Calculated properties

Calculations on SrIrGe2 (R-3m) with vdW-DF3-opt1 (remark: without LO-TO splitting) yield a top optical phonon of 199 cm⁻¹.

Calculations on NbIr3 (Pm-3m) (+3% uniaxial strain along [110]) with PBEsol (remark: without LO-TO splitting) yield a top optical phonon of 177 cm⁻¹.